DFT results

Al in place of Si at the WSi2(110) (tetragonal) / TiN(111) (Ti-terminated) coincidence interface, one solute atom per 0.71 nm², matched at 4:9 surface cells, rotated by 0.2°, TiN strained by 1.2% and 0.4% by r2SCAN meta-GGA (remark: not checked against measurements; an idealized interface, with no sites tried inside the TiN; the conductor would break within itself first) → segregation energy at the TiN fracture surface relative to substitutional solute in bulk WSi2 (negative if favourable) 1.34 eV